* a Ge dangling bond (backed by two Si and one Ge) near the interface of SiO2 on relaxed Si0.25Ge0.75(001), 0.9 Å into the Si0.25Ge0.75 from interface 1, total charge 0, reaction: Ge• + HF → Ge-F + H: r²SCAN+rVV10 (remark: one path at one site in one model; an end point may not be fully relaxed; not checked against measurements) asymptotic reaction energy (separated reactants to separated products) 0.90 eV
* clean InAs(001)-(2×4)β2, reaction GaCl(g) → GaCl* (adsorption of a growth species), 2.96 nm² simulation cell: RPBE//r²SCAN+rVV10 (remark: not checked against measurements) energy change on adsorption ΔE -0.48 eV
* dissociation of adsorbed N$_2$H$_4$ into adsorbed NH$_2$NH and H on (CH$_3$)$_3$CN-precovered Mo(321) (3.0 (CH$_3$)$_3$CN per nm²), periodic surface cell of 1.67 square nanometres: harmonic transition-state theory on rev-vdW-DF2 (remark: this method missed its lab check on clean surfaces' barriers; the layer has a lower arrangement that the search missed; the search may have missed a lower arrangement of the layer; any barrier to entering the layer is left out) common logarithm of the reaction probability per surface collision from the gas phase at 300 °C, layer blocking not included 0.0
* [Cr(CH$_3$N$_5$)(OH)$_2$(H$_2$O)$_3$]⁺(aq), octahedral, quartet, ligand bound by 1 ring N, protonated at ring N; ligand, in any protonation state: 5-aminotetrazolate: ωB97M-V/SMD//B3LYP-D4 with 12 explicit outer waters combined IAO charge of all outer-sphere H2O molecules 0.17 e